Computed values

| formula | symmetry | method | remark | photon energy at which the direct absorption coefficient reaches 1 μm⁻¹ [eV] | computed E_onset − E_g [eV] | photon energy at which the direct absorption coefficient reaches 10 μm⁻¹ [eV] | direct contribution to the absorption coefficient at 589 nm [per μm] | ideal PCE at 0.5 μm absorber thickness (direct transitions only) [%] |
|---|---|---|---|---|---|---|---|---|
| C6H9Cl3O3 | P21, no. 4 | r²SCAN+rVV10 shifted to the HSE06 gap | - | 6.28 | 0.05 | 7.04 | 0.00 | 0.0 |
| C2H4CuN8O2 | P-1, no. 2 | r²SCAN+rVV10 shifted to the HSE06 gap | - | 4.32 | 0.17 | 6.89 | 0.00 | 0.0 |
| K2BaCeF8 | I-4m2 | r²SCAN shifted to the HSE06 gap | - | 4.84 | 0.05 | 5.01 | 0.00 | 0.0 |
| Zr6SnO2F22 | P63mc, no. 186 | r²SCAN shifted to the HSE06 gap | - | 6.22 | 0.01 | 6.68 | 0.00 | 0.0 |
| Na3Tl3PbCl8 | R-3m | r²SCAN+rVV10 shifted to the HSE06 gap | - | 4.67 | 0.86 | 4.82 | 0.00 | 0.0 |
| KFeCl2F | P4/mmm | r²SCAN+U shifted to the HSE06 gap | - | 5.47 | 1.36 | 5.85 | 0.00 | 0.0 |
| Mg(BF4)2 | C2/c | r²SCAN+rVV10 shifted to the HSE06 gap | - | 10.91 | 0.27 | 11.81 | 0.00 | 0.0 |
| Tl2Zn(H2P2O7)2·2H2O | P-1, no. 2 | r²SCAN shifted to the HSE06 gap | - | 6.44 | 0.06 | 6.59 | 0.00 | 0.0 |
| Mn3TiO8 | P63mc | r²SCAN+U shifted to the HSE06 gap | - | 3.43 | 0.09 | 3.67 | 0.00 | 1.5 |
| Cs4AuI2Cl | P2/m, no. 10 | r²SCAN+rVV10 shifted to the HSE06 gap | - | 4.01 | 0.07 | 4.15 | 0.00 | 0.0 |
| Sm2B4O9 | P-1, no. 2 | r²SCAN shifted to the HSE06 gap | 4f levels left out | 7.39 | 0.14 | 7.82 | 0.00 | 0.0 |
| K3SrNi2F9 | P-3m1 | r²SCAN+U shifted to the HSE06 gap | - | 6.80 | 0.28 | 6.85 | 0.00 | 0.0 |
| Cs3SiF7 | P4/mbm | r²SCAN shifted to the HSE06 gap | - | 8.12 | 0.22 | 9.42 | 0.00 | 0.0 |
| C15H10BrFO3S | P-1, no. 2 | r²SCAN+rVV10 shifted to the HSE06 gap | - | 4.29 | 0.15 | 4.43 | 0.00 | 0.0 |
| Rb2CdBr3Cl | Immm | r²SCAN+rVV10 shifted to the HSE06 gap | - | 4.17 | 0.36 | 4.87 | 0.00 | 0.0 |
| Ruddlesden–Popper Sr4Ti3O10 | - | r²SCAN shifted to the HSE06 gap | - | 3.92 | 0.56 | 4.26 | 0.00 | 0.2 |
| SrAg2SiF8 | P2/m, no. 10 | r²SCAN shifted to the HSE06 gap | - | 5.50 | 1.42 | 7.49 | 0.00 | 0.0 |
| fluorpyromorphite (Pb5(PO4)3F) | - | r²SCAN shifted to the HSE06 gap+SOC | - | 4.72 | 0.17 | 5.01 | 0.00 | 0.0 |
| KZrF5·H2O | P21/c, no. 14 | r²SCAN shifted to the HSE06 gap | - | 8.30 | 0.03 | 8.99 | 0.00 | 0.0 |
| BiTa7O19 | P-6c2 | r²SCAN shifted to the HSE06 gap+SOC | - | 4.18 | 0.05 | 4.29 | 0.00 | 0.0 |
| C13H11Cl2N | P-1, no. 2 | r²SCAN+rVV10 shifted to the HSE06 gap | - | 3.87 | 0.05 | 3.93 | 0.00 | 0.1 |
| C22H28K2O14 | P-1, no. 2 | r²SCAN+rVV10 shifted to the HSE06 gap | - | 3.95 | 0.00 | 4.20 | 0.00 | 0.0 |
| Rb2Sr2TeO6 | C2/m | r²SCAN shifted to the HSE06 gap | - | 4.68 | 0.71 | 5.25 | 0.00 | 0.0 |
| Cs3ZrF7 | Cm | r²SCAN shifted to the HSE06 gap | - | 8.31 | 0.66 | 8.79 | 0.00 | 0.0 |